According to r²SCAN+rVV10, amorphous Si₀.₅₅Al₀.₄₅O₁.₀₆N₀.₄₇₆ (remark: a learned potential made the glass) has a harmonic heat capacity (100 K) of 0.213 J/(g K), a harmonic heat capacity (150 K) of 0.375 J/(g K), a harmonic heat capacity (200 K) of 0.519 J/(g K), a harmonic heat capacity (250 K) of 0.641 J/(g K), a harmonic heat capacity (300 K) of 0.742 J/(g K) and a harmonic heat capacity (400 K) of 0.889 J/(g K).

At the r²SCAN level, Co₆₅Nb₂₀Hf₁₀Si₅ glass (remark: a learned potential made the glass) shows a harmonic heat capacity (100 K) of 0.194 J/(g K), a harmonic heat capacity (150 K) of 0.251 J/(g K), a harmonic heat capacity (200 K) of 0.280 J/(g K), a harmonic heat capacity (250 K) of 0.295 J/(g K), a harmonic heat capacity (300 K) of 0.304 J/(g K) and a harmonic heat capacity (400 K) of 0.314 J/(g K).

At the r²SCAN+rVV10 level, amorphous 78ZnO–18.9Al₂O₃–3In₂O₃ (mol%) (remark: a learned potential made the glass) shows a harmonic heat capacity (100 K) of 0.237 J/(g K), a harmonic heat capacity (150 K) of 0.345 J/(g K), a harmonic heat capacity (200 K) of 0.431 J/(g K), a harmonic heat capacity (250 K) of 0.496 J/(g K), a harmonic heat capacity (300 K) of 0.545 J/(g K) and a harmonic heat capacity (400 K) of 0.608 J/(g K).

According to r²SCAN+rVV10, amorphous 78.6Ta₂O₅–21.4SiO₂ (mol%) (remark: a learned potential made the glass) has a harmonic heat capacity (100 K) of 0.133 J/(g K), a harmonic heat capacity (150 K) of 0.195 J/(g K), a harmonic heat capacity (200 K) of 0.242 J/(g K), a harmonic heat capacity (250 K) of 0.279 J/(g K), a harmonic heat capacity (300 K) of 0.307 J/(g K) and a harmonic heat capacity (400 K) of 0.345 J/(g K).

At the r²SCAN+rVV10 level, amorphous 37.9Al₂O₃–62.1SiO₂ (mol%) (remark: a learned potential made the glass) shows a harmonic heat capacity (100 K) of 0.251 J/(g K), a harmonic heat capacity (150 K) of 0.413 J/(g K), a harmonic heat capacity (200 K) of 0.552 J/(g K), a harmonic heat capacity (250 K) of 0.668 J/(g K), a harmonic heat capacity (300 K) of 0.763 J/(g K) and a harmonic heat capacity (400 K) of 0.902 J/(g K).

According to r²SCAN+rVV10, amorphous 82TiO₂–18BaO (mol%) (remark: a learned potential made the glass) has a harmonic heat capacity (100 K) of 0.225 J/(g K), a harmonic heat capacity (150 K) of 0.345 J/(g K), a harmonic heat capacity (200 K) of 0.439 J/(g K), a harmonic heat capacity (250 K) of 0.510 J/(g K), a harmonic heat capacity (300 K) of 0.562 J/(g K) and a harmonic heat capacity (400 K) of 0.630 J/(g K).

According to r²SCAN+rVV10, amorphous Ge17Te64Se19 (remark: a learned potential made the glass) has a harmonic heat capacity (100 K) of 0.180 J/(g K), a harmonic heat capacity (150 K) of 0.203 J/(g K), a harmonic heat capacity (200 K) of 0.213 J/(g K), a harmonic heat capacity (250 K) of 0.218 J/(g K), a harmonic heat capacity (300 K) of 0.221 J/(g K) and a harmonic heat capacity (400 K) of 0.224 J/(g K).

According to r²SCAN+rVV10, amorphous Si₀.₉₃Ba₀.₀₇O₀.₃₂₁N₁.₀₇₃ (remark: a learned potential made the glass) has a harmonic heat capacity (100 K) of 0.173 J/(g K), a harmonic heat capacity (150 K) of 0.302 J/(g K), a harmonic heat capacity (200 K) of 0.420 J/(g K), a harmonic heat capacity (250 K) of 0.523 J/(g K), a harmonic heat capacity (300 K) of 0.610 J/(g K) and a harmonic heat capacity (400 K) of 0.742 J/(g K).